First-principles data

DFT-LDA gives a (001) surface slab of WPd4 (thickness: approx. 8 Å) a calculated energy gap of 0.0 eV.
DFT-LDA predicts that a nanosheet of ordered NiSe1.5S0.5 (C2/m, No. 12) (1L) has a work function Φ of 5.0 eV.
HISS predicts that Li substituting for Cu in CuAuSn (I4/mmm) (1 in 10) has a density of states N(E) averaged over approximately EF ± 0.4 eV of 0.230 states/eV per atom.
MACE-MPA-0 (machine-learned potential) gives Ti5In4 (I4/mmm, No. 139) a lowest Γ-point phonon frequency excluding acoustic modes (imaginary reported as negative) of -72.01 cm⁻¹.